DFT results

Compound	Symmetry	Case	Theory	Remark	Result	observed
monoclinic VNi2Se6	C2/m, No. 12	-	rVV10	-	average DOS within approximately ±0.2 eV of the Fermi level 0.583 states/eV per atom; electron spin polarization in an energy window around E_F 42.92 %; arithmetic mean of the Voigt and Reuss shear moduli 8.04 GPa; polycrystalline Young's modulus (Hill) 22.67 GPa; largest on-site spin moment 1.282 μ_B; polycrystalline Poisson's ratio ν (Hill average) 0.409	-
tetragonal ordered Sn0.5Ge1.5Pb3	I-4m2, No. 119	(001)-plane biaxial strain: +3%, cell clamped out of plane	BLYP	-	average DOS within approximately ±0.2 eV of the Fermi level 0.255 states/eV per atom	-
rhombohedral TiBi2AlO6	R3, No. 146	-	PBEsol+SOC	-	average DOS within approximately ±0.2 eV of the Fermi level 0.304 states/eV per atom	-
cubic Ti3Al	Pm-3n, No. 223	-	PBEsol	doubtful	average DOS within approximately ±0.2 eV of the Fermi level 1.321 states/eV per atom	-
monoclinic CoPdAu2Sn4	C2/m, No. 12	-2.4% equibiaxial strain in (100)	SG4	-	average DOS within approximately ±0.2 eV of the Fermi level 0.549 states/eV per atom	-
D019 Fe3Ga	P63/mmc, No. 194	magnetic configuration: parallel	WC	-	average DOS within approximately ±0.2 eV of the Fermi level 0.620 states/eV per atom; electron spin polarization in an energy window around E_F -11.62 %; largest on-site spin moment 2.218 μ_B	Fe3Ga (Fm-3m): ordered moment 2.18 μB (for Fe, 298 K, site D)
tetragonal ordered Sr0.5Ca0.5Co2O2	I422, No. 97	-	r2SCAN+rVV10	-	average DOS within approximately ±0.2 eV of the Fermi level 0.509 states/eV per atom; electron spin polarization in an energy window around E_F -93.01 %; largest on-site spin moment 1.851 μ_B	-
trigonal Ni2AgCuAl6	P3m1, No. 156	+3% shear deformation between [0001] and [11-20]	r2SCAN	-	average DOS within approximately ±0.2 eV of the Fermi level 0.192 states/eV per atom; strain energy per atom 3.252 meV per atom; shear component of the stress tensor 2.416 GPa	-
monoclinic Zr2CoNiSi2	C2/m, No. 12	under uniaxial strain of +1.5% in the [100] direction, other dimensions fixed	HSE06	-	average DOS within approximately ±0.2 eV of the Fermi level 0.375 states/eV per atom; strain energy per atom 3.394 meV per atom; axial stress under uniaxial loading (tensile positive) 4.902 GPa	-
tetragonal Y5OSe4	I4/m, No. 87	-	TASK	-	average DOS within approximately ±0.2 eV of the Fermi level 0.481 states/eV per atom	-
tetragonal Ca3ScAu4	P4/mmm, No. 123	-3% equibiaxial strain in (001)	PBEsol	-	average DOS within approximately ±0.2 eV of the Fermi level 0.677 states/eV per atom; average in-plane normal stress (+ tensile, − compressive) -2.827 GPa	-
tetragonal ordered Mo2.5W0.5Ru2	P4/mmm, No. 123	-	r2SCAN	-	average DOS within approximately ±0.2 eV of the Fermi level 1.222 states/eV per atom	-
Nb3CN2	Immm	-	r2SCAN	-	average DOS within approximately ±0.2 eV of the Fermi level 0.344 states/eV per atom	-
tetragonal CoIrNi4Zn2C2	I4/mmm, No. 139	-	rMS-RPBEl	-	average DOS within approximately ±0.2 eV of the Fermi level 0.603 states/eV per atom	-
tetragonal Cd4SnSe5	I4/mmm, No. 139	+1.5% [110] uniaxial strain	r2SCAN	-	average DOS within approximately ±0.2 eV of the Fermi level 0.117 states/eV per atom; strain energy per atom 1.131 meV per atom; axial stress under uniaxial loading (tensile positive) 1.232 GPa	-
orthorhombic WMoRuCu	Pmm2, No. 25	-	HSE06	-	average DOS within approximately ±0.2 eV of the Fermi level 0.514 states/eV per atom; avg. Fermi velocity v_F 5.725 10⁵ m/s	-
monoclinic Ta5W2	C2/m, No. 12	-1.5% equibiaxial strain in (001)	r2SCAN	-	average DOS within approximately ±0.2 eV of the Fermi level 0.866 states/eV per atom; strain energy per atom 9.338 meV per atom; average in-plane normal stress (+ tensile, − compressive) -5.790 GPa	-
trigonal LaZrNi2Ge2	P-3m1, No. 164	-	r2SCAN	-	average DOS within approximately ±0.2 eV of the Fermi level 0.517 states/eV per atom	-
tetragonal Hf7Mo	P4/mmm, No. 123	-	LDA	-	average DOS within approximately ±0.2 eV of the Fermi level 1.437 states/eV per atom	-
tetragonal Hf3Ga2	P4/mbm, No. 127	-	r2SCAN	-	average DOS within approximately ±0.2 eV of the Fermi level 0.998 states/eV per atom	-
trigonal Ti3Se4Te2	P3m1, No. 156	under an applied pressure of 3 GPa	rev-vdW-DF2	-	average DOS within approximately ±0.2 eV of the Fermi level 0.663 states/eV per atom	-
rock-salt ZrN	Fm-3m, No. 225	+2.25% shear deformation between [001] and [110]	LDA	-	average DOS within approximately ±0.2 eV of the Fermi level 0.312 states/eV per atom; avg. Fermi velocity v_F 10.60 10⁵ m/s; strain energy per atom 1.841 meV per atom; shear component of the stress tensor 2.498 GPa	-
monoclinic LaIBr	P21/m, No. 11	-	rVV10	-	average DOS within approximately ±0.2 eV of the Fermi level 0.754 states/eV per atom	-
rhombohedral FeCo4Ga3	R-3m, No. 166	-	PBEsol	-	average DOS within approximately ±0.2 eV of the Fermi level 0.462 states/eV per atom; electron spin polarization in an energy window around E_F 45.28 %; largest on-site spin moment 2.725 μ_B	-